First-principles data

bare (001) surface of C54-TiSi2, surface Ti atom (bonded to 8 Si, and to I of the adsorbate; 0.1 Å above the adsorbate-free surface's top heavy atom; one of 2 alike) beside reacted SiH2I2 (split into SiH2 (on Si and Ti) and 2 × I (on Ti)), coverage 0.64 per nm²; RPBE ΔSCF on r2SCAN+rVV10 geometries (remark: its lab check passed, but had no case like this; the thin slab distorts; the surface is metastable, as it has a lower form; other products may be lower); Ti 2p3/2 chemical shift referenced to the substrate's own Ti 2p3/2 line: 0.65 eV
bare, unpassivated (100) TiN, surface Ti atom (bonded to 5 N, and to Br of the adsorbate; level with the adsorbate-free surface's top heavy atom) beside reacted HBr (split into Br (on Ti) and H (on Ti)), coverage 0.86 per nm²; RPBE ΔSCF on r2SCAN+rVV10 geometries (remark: its lab check passed, but had no case like this; other products may be lower); Ti 2p3/2 chemical shift referenced to the substrate's own Ti 2p3/2 line: 0.38 eV